{"formula": "Ru₃CuAl₄", "sg": "Pmmm, orthorhombic", "case": "neutral Ru vacancy defect (14-fold site), supercell size: 32 atoms, reference: pure elements", "xc": "SevenNet-0 (machine-learned potential)", "E_form [eV]": 1.30}
{"formula": "K₂AlH₅", "sg": "P4/mmm, tetragonal", "case": "neutral H vacancy defect (2-fold site), supercell size: 32 atoms, reference: pure elements", "xc": "DFT-r2SCAN", "E_form [eV]": 1.39}
{"formula": "ZrNi₄Ga", "sg": "F4̄3m, cubic", "case": "neutral Ni vacancy defect, supercell size: 24 atoms, reference: pure elements", "xc": "AM05", "remark": "doubtful: it includes the strain energy of another functional's geometry", "E_form [eV]": 1.61}
{"formula": "Mo₃VS₅Se₃", "sg": "Pm, monoclinic", "case": "neutral Mo vacancy defect (site 1 of 3), supercell size: 24 atoms, reference: pure elements", "xc": "r2SCAN+D3(BJ)", "E_form [eV]": 5.70}
{"formula": "Pd15AuIn4", "sg": "P4/mmm", "case": "neutral In vacancy (site 1 of 2), 40-atom cell, from the pure elements", "xc": "SG4", "remark": "doubtful: it includes the strain energy of another functional's geometry", "E_form [eV]": 3.89}
{"formula": "GaAl₂PSb₂", "sg": "P1, triclinic", "case": "neutral Al vacancy defect (site 4 of 4), supercell size: 24 atoms, reference: pure elements", "xc": "r2SCAN+D3(BJ)", "remark": "doubtful: it includes the strain energy of another functional's geometry", "E_form [eV]": 3.11}
{"formula": "GeSe", "sg": "Cm, monoclinic", "case": "neutral Se vacancy defect (4-fold site), germanium-rich, 30 atoms/cell", "xc": "DFT-r2SCAN", "E_form [eV]": 1.65}
{"formula": "YZr₃N₄", "sg": "Cmmm, orthorhombic", "case": "neutral Zr vacancy defect (site 1 of 2), supercell size: 32 atoms, reference: pure elements", "xc": "DFT-r2SCAN", "remark": "doubtful", "E_form [eV]": 3.96}
{"formula": "TiTaMoRu", "sg": "F4̄3m, cubic", "case": "neutral Ru antisite on the Ti site, supercell size: 32 atoms, reference: pure elements", "xc": "PBEsol+SOC", "E_form [eV]": 1.15}
{"formula": "Nb₂CrMn", "sg": "P4/mmm, tetragonal", "case": "neutral Mn vacancy defect, supercell size: 32 atoms, reference: pure elements", "xc": "MACE-MPA-0 (machine-learned potential)", "E_form [eV]": 2.20}
{"formula": "SnPt₃S₈", "case": "neutral S vacancy defect (site 2 of 4) in a sheet, supercell size: 36 atoms, reference: pure elements", "xc": "r2SCAN+SOC", "remark": "doubtful: it includes the strain energy of another functional's geometry", "E_form [eV]": 2.15}
{"formula": "Ta2WN3", "sg": "P3", "case": "neutral N vacancy, 36-atom cell, from the pure elements", "xc": "DFT-HSE06", "remark": "doubtful: it includes the strain energy of another functional's geometry", "E_form [eV]": 1.24}
{"formula": "HgZn2Te3", "sg": "Pm", "case": "neutral Zn vacancy (site 4 of 4), 24-atom cell, from the pure elements", "xc": "DFT-HSE06", "remark": "doubtful: it includes the strain energy of another functional's geometry", "E_form [eV]": 3.00}
{"formula": "CoNi₂Ga₆", "sg": "P3̄m1, trigonal", "case": "neutral Co antisite on the Ni site, supercell size: 36 atoms, reference: pure elements", "xc": "PET-OMat-S (machine-learned potential)", "E_form [eV]": 0.40}
{"formula": "SrAuSi", "sg": "P6₃/mmc, hexagonal", "case": "neutral Si vacancy defect, supercell size: 24 atoms, reference: pure elements", "xc": "r2SCAN+SOC", "remark": "doubtful: it includes the strain energy of another functional's geometry", "E_form [eV]": 1.15}
{"formula": "TlAlF₄", "sg": "C2/c, monoclinic", "case": "neutral Al vacancy defect, supercell size: 24 atoms, reference: pure elements", "xc": "DFT-PBEsol", "E_form [eV]": 11.36}
{"formula": "BaCa₂Zn₂Ga₂", "sg": "R3̄m, rhombohedral", "case": "neutral Ga vacancy defect, supercell size: 28 atoms, reference: pure elements", "xc": "DFT-PBEsol", "E_form [eV]": 1.49}
{"formula": "PbBAsO₅", "sg": "P3₁, trigonal", "case": "neutral B self-interstitial, supercell size: 24 atoms, reference: pure elements", "xc": "DFT-PBEsol", "E_form [eV]": -1.37}
{"formula": "Ca₄Ga₂Al", "sg": "R3̄m, rhombohedral", "case": "neutral Ca vacancy defect (11-fold site), supercell size: 28 atoms, reference: pure elements", "xc": "DFT-r2SCAN", "E_form [eV]": 1.31}
{"formula": "La₅Y₃S₈", "sg": "R3̄m, rhombohedral", "case": "neutral Y vacancy defect, supercell size: 32 atoms, reference: pure elements", "xc": "DFT-HSE06", "remark": "doubtful: it includes the strain energy of another functional's geometry", "E_form [eV]": 1.94}
{"formula": "Na₂CaSnBr₆", "sg": "R3, rhombohedral", "case": "neutral Na vacancy defect (site 1 of 2), supercell size: 30 atoms, reference: pure elements", "xc": "MACE-MPA-0 (machine-learned potential)", "E_form [eV]": 2.75}
{"formula": "Sc₂IrCu", "sg": "P4/mmm, tetragonal", "case": "neutral Ir antisite on the Cu site, supercell size: 32 atoms, reference: pure elements", "xc": "DFT-PBEsol", "E_form [eV]": -1.49}
{"formula": "ZnTa₂N₄", "sg": "Fd3̄m, cubic", "case": "neutral Ta vacancy defect, supercell size: 28 atoms, reference: pure elements", "xc": "MACE-MPA-0 (machine-learned potential)", "E_form [eV]": 9.66}
{"formula": "PdAu₃Cu₂In₃", "sg": "P6̄2m, hexagonal", "case": "neutral Cu self-interstitial, supercell size: 27 atoms, reference: pure elements", "xc": "r2SCAN+SOC", "remark": "doubtful: it includes the strain energy of another functional's geometry", "E_form [eV]": 0.41}
{"formula": "LaYCu₂O₂Te₂", "sg": "P4mm, tetragonal", "case": "neutral La vacancy defect, supercell size: 32 atoms, reference: pure elements", "xc": "DFT-PBEsol", "remark": "doubtful", "E_form [eV]": 6.51}
{"formula": "Ca₂RhPt₃Si₄", "sg": "P4̄m2, tetragonal", "case": "neutral Si vacancy defect (site 1 of 3), supercell size: 40 atoms, reference: pure elements", "xc": "SCAN+rVV10", "remark": "doubtful: it includes the strain energy of another functional's geometry", "E_form [eV]": 1.78}
{"formula": "Pb₄SnSe₄Te", "sg": "Cm, monoclinic", "case": "neutral Sn self-interstitial, supercell size: 30 atoms, reference: pure elements", "xc": "DFT-PBEsol", "E_form [eV]": 2.45}
{"formula": "In₄Ga₃Te₆Se", "sg": "P1̄, triclinic", "case": "neutral Te antisite on the Ga site (site 1 of 2), supercell size: 28 atoms, reference: pure elements", "xc": "BEEF-vdW", "remark": "doubtful: it includes the strain energy of another functional's geometry", "E_form [eV]": 1.03}
{"formula": "Hf₂SnSb₃", "sg": "P4̄m2, tetragonal", "case": "neutral interstitial C, supercell size: 24 atoms, reference: pure elements", "xc": "OFR2", "remark": "doubtful: it includes the strain energy of another functional's geometry", "E_form [eV]": 1.25}
{"formula": "Ga₅N₄As", "sg": "R3m, rhombohedral", "case": "neutral interstitial O, supercell size: 30 atoms, reference: pure elements", "xc": "DFT-PBEsol", "remark": "doubtful: a reported test of magnetic order or of stability may not show what is said of it", "E_form [eV]": -2.00}
{"formula": "Y₂VIr₃", "sg": "R3̄m, rhombohedral", "case": "neutral Y antisite on the vanadium site, supercell size: 24 atoms, reference: pure elements", "xc": "DFT-HSE06", "remark": "doubtful: it includes the strain energy of another functional's geometry", "E_form [eV]": 1.09}
{"formula": "PdN2O6", "case": "neutral O vacancy (site 1 of 3) in a sheet, 36-atom cell, from the pure elements", "xc": "DFT-HSE06", "E_form [eV]": 0.73}